When BeMgSi₂N₄ (Pc) is calculated with DD-r2SCANH, the difference between the lowest direct and fundamental band gaps (E_dir − Eg) in DD-r2SCANH is 0.31 eV.
We ran DD-r2SCANH with spin-orbit coupling on Ca₂BaBr₆ (P-31m) and found that its difference between the lowest direct and fundamental band gaps (E_dir − Eg) in DD-r2SCANH is 0.00 eV.
We ran DD-r2SCANH with spin-orbit coupling on LaTlS₂ (R-3m) and found that its difference between the lowest direct and fundamental band gaps (E_dir − Eg) in DD-r2SCANH is 0.53 eV.
When AlMgSiN₃ (Cc) is calculated with DD-r2SCANH, the difference between the lowest direct and fundamental band gaps (E_dir − Eg) in DD-r2SCANH is 0.30 eV.
When CsLi3Cl4 (I-4m2) is calculated with DD-r2SCANH with spin-orbit coupling, the difference between the lowest direct and fundamental band gaps (E_dir − Eg) in DD-r2SCANH is 0.00 eV.
We ran DD-r2SCANH with spin-orbit coupling on CuLuO₂ (P6₃/mmc) and found that its difference between the lowest direct and fundamental band gaps (E_dir − Eg) in DD-r2SCANH is 0.18 eV.
We ran DD-r2SCANH with spin-orbit coupling on IrSrBaH₅ (P-4m2) and found that its difference between the lowest direct and fundamental band gaps (E_dir − Eg) in DD-r2SCANH is 0.04 eV.
When AuRbF₂ (I4/mcm) is calculated with DD-r2SCANH with spin-orbit coupling, the difference between the lowest direct and fundamental band gaps (E_dir − Eg) in DD-r2SCANH is 0.88 eV.
We ran DD-r2SCANH with spin-orbit coupling on CaCdSi2O6 (C2/c) and found that its difference between the lowest direct and fundamental band gaps (E_dir − Eg) in DD-r2SCANH is 0.27 eV.
We ran DD-r2SCANH with spin-orbit coupling on ZrSeS (P3m1) and found that its difference between the lowest direct and fundamental band gaps (E_dir − Eg) in DD-r2SCANH is 0.67 eV.
When MgCa₃Si₂O₈ (P2₁/c) is calculated with DD-r2SCANH, the difference between the lowest direct and fundamental band gaps (E_dir − Eg) in DD-r2SCANH is 0.04 eV.
When Al₂Si₃O₈F₂ (P1) is calculated with DD-r2SCANH, the difference between the lowest direct and fundamental band gaps (E_dir − Eg) in DD-r2SCANH is 0.00 eV.
We ran DD-r2SCANH with spin-orbit coupling on ordered In₀.₇₅Ga₀.₂₅S (Cm) and found that its difference between the lowest direct and fundamental band gaps (E_dir − Eg) in DD-r2SCANH is 0.00 eV.
When double perovskite MgPb₂TeO₆ (R-3) is calculated with DD-r2SCANH with spin-orbit coupling, the difference between the lowest direct and fundamental band gaps (E_dir − Eg) in DD-r2SCANH is 0.00 eV.
When LiNa₂PS₄ (P-42m) is calculated with DD-r2SCANH, the difference between the lowest direct and fundamental band gaps (E_dir − Eg) in DD-r2SCANH is 0.13 eV.
We ran DD-r2SCANH with spin-orbit coupling on TlAlSi2Te6 (P1) and found that its difference between the lowest direct and fundamental band gaps (E_dir − Eg) in DD-r2SCANH is 0.30 eV.